Within LDA, a neutral Ca vacancy in CaIn3 in P63/mmc (24-atom cell) is found to have a DOS within ~0.4 eV of EF of 0.551 states/eV per atom. Within PBEsol, Al4CuNiEu2 in #6 is found to have a magnetization M of 1.8 Bohr magnetons per atom. Within HSE06, a (110) film of Au8Sb (about 13 Å thick, with Cu for the outermost Au) is found to have a DOS within ~0.2 eV of EF of 0.277 states/eV per atom. Within PBEsol, a (11-20) slab of Ga2In2PSb3 in #166 (9.9 Å film) is found to have a vacuum work function of 4.4 eV. Within PBEsol, a (100) film of PdAu4In (about 9 Å thick (on the ordered crystal's own axes), with Cu for the outermost Au) (remark: doubtful) is found to have a DOS within ~0.2 eV of EF of 0.500 states/eV per atom. Within PBEsol, Rh3Y2Si in #194 is found to have a DOS within ~0.4 eV of EF of 0.510 states/eV per atom, a Voigt–Reuss–Hill shear modulus of 68.94 GPa, a Young's modulus E in the Hill approximation of 180.4 GPa, an elastic modulus C11 of 281.9 GPa, an elastic modulus C12 of 81.39 GPa and an elastic modulus C13 of 104.5 GPa. Within r2SCAN+SOC, aluminum on the zinc site (Al_Zn) (next to 12 Ni, 1 Zn and 3 Zr) in Zn3Ni8Zr in #156 (1 in 9) (remark: doubtful: it includes the strain energy of another functional's geometry) is found to have a substitution energy of -0.8 eV. Within SG4, a (110) slab of ordered W0.1Mo0.9 in #123 (8.9 Å film) is found to have a computed VBM–CBM gap of 0.0 eV. PbSe in #194 was studied in mBJ, where its computed VBM–CBM gap equals 0.4 eV. When PbSe (phase not stated) is measured, the band gap is 0.26 eV (298 K, direct, at L, optical absorption). Within LDA, a (001) film of Nb8Pd (about 14 Å thick ({110} on the underlying cubic axes)) is found to have a vacuum work function of 4.8 eV. Within LDA, neutral antisite gallium on the rhodium sublattice (Ga_Rh) in Ga3RhCa in #107 (25-atom cell) is found to have a DOS within ~0.4 eV of EF of 0.445 states/eV per atom. Bi4GaIn3Ba4 in #156 was studied in PET-MAD-S 1.6 (machine-learned potential), where its E_form equals -0.8 eV atom⁻¹. Within HSE06, a neutral antimony vacancy (V_Sb) (site 1 of 3) in Y6AsSb5 in #12 (36-atom cell, from the pure elements) (remark: doubtful: it includes the strain energy of another functional's geometry) is found to have a formation enthalpy of 3.3 eV. Within WC, a neutral copper vacancy (V_Cu) (site 3 of 3) in AlCu5Ni2 in #55 (32-atom cell, from the pure elements) (remark: doubtful: it includes the strain energy of another functional's geometry) is found to have a formation enthalpy of 1.6 eV. Tin on the bismuth site (Sn_Bi) in a sheet of GeBiSbTe4 (1 in 4) was studied in LAK (remark: doubtful: the k-mesh, or the interpolation on it, may be too coarse), where its vacuum work function equals 4.8 eV. Within r2SCAN, a neutral silver vacancy (V_Ag) in AgPt9Fe2 in #123 (48-atom cell) is found to have a DOS within ~0.4 eV of EF of 0.751 states/eV per atom, a spin polarization P close to the Fermi level of -8.90 % and a maximum atom-resolved spin moment of 3.589 μB.